Calculated properties

We ran PET-MAD-S 1.6 (machine-learned potential) on Ru₄ZnGa₅ (space group P4/mmm) (remark: without LO-TO splitting) and found that its top optical phonon is 244 cm⁻¹.

When In2Al3As3Sb2 (space group Imm2) is calculated with PET-OMat-S (machine-learned potential) (remark: without LO-TO splitting), the top optical phonon is 338 cm⁻¹.

We ran PET-MAD-S 1.6 (machine-learned potential) on RaSr₂Hg₆As₆ (space group P3̄1m) (remark: without LO-TO splitting) and found that its top optical phonon is 191 cm⁻¹.

When Rh₅CuGa₄ (space group P4/mmm) is calculated with PET-OMat-S (machine-learned potential) (remark: without LO-TO splitting), the top optical phonon is 233 cm⁻¹.

When NbFe₂Si (space group Fm3̄m) is calculated with vdW-DF2 (remark: without LO-TO splitting), the top optical phonon is 264 cm⁻¹.

We ran PET-OMAD-S (machine-learned potential) on Ag₃Ru₄ (space group R3̄m) (remark: without LO-TO splitting) and found that its top optical phonon is 281 cm⁻¹.

We ran PET-OMat-S (machine-learned potential) on Na₃LaCl₆ (space group R3) (remark: without LO-TO splitting) and found that its top optical phonon is 239 cm⁻¹.

When Mg3HfAu4 (space group P4/mmm) is calculated with MACE-MPA-0 (machine-learned potential) (remark: without LO-TO splitting), the top optical phonon is 250 cm⁻¹.

When MnSO4 (space group Cmcm) is calculated with DFT-PBEsol (remark: without LO-TO splitting), the top optical phonon is 1196 cm⁻¹.

When TaIr (space group Cmcm) is calculated with MACE-MPA-0 (machine-learned potential) (remark: without LO-TO splitting), the top optical phonon is 134 cm⁻¹.

When CdHgSTe (space group P3m1) (+1.5% (112̄0) biaxial strain, out-of-plane dimension fixed) is calculated with DFT-r2SCAN (remark: without LO-TO splitting), the top optical phonon is 224 cm⁻¹.

We ran SevenNet-l3i5 (machine-learned potential) on GeSc₂HfO₆ (space group P6̄m2) (remark: without LO-TO splitting) and found that its top optical phonon is 626 cm⁻¹.

We ran DFT-PBEsol on FeCo₉Pd₂ (space group P3m1) (remark: without LO-TO splitting) and found that its top optical phonon is 294 cm⁻¹.

When carbon diselenide (CSe₂) (space group Pa3̄) (at p = 6 GPa) is calculated with vdW-DF2 (remark: without LO-TO splitting), the top optical phonon is 1225 cm⁻¹.

We ran DFT-PBEsol on CuCoSnS₄ (space group Imma) (remark: without LO-TO splitting) and found that its top optical phonon is 399 cm⁻¹.

When Au₂Al₂SeS₃ (space group C2) is calculated with DFT-r2SCAN (remark: without LO-TO splitting), the top optical phonon is 420 cm⁻¹.